{"compound": "a free-standing (111) film of 5 cation layers cut from monoclinic (P21/c) HfO2", "system": "with 4 HF taken up on each face per 49 Å² cell", "method": "r²SCAN+rVV10", "remark": "not checked against measurements", "mean bond length of F bound to 1 cation (at the surface) [Å]": 1.99, "mean Bader charge of F bound to 1 cation (at the surface) [e]": -0.74, "mean bond length of F bound to 2 cations (at the surface) [Å]": 2.07, "mean Bader charge of F bound to 2 cations (at the surface) [e]": -0.76, "mean bond length of O bound to 3 cations (at the surface) [Å]": 2.07, "mean Bader charge of O bound to 3 cations (at the surface) [e]": -1.29}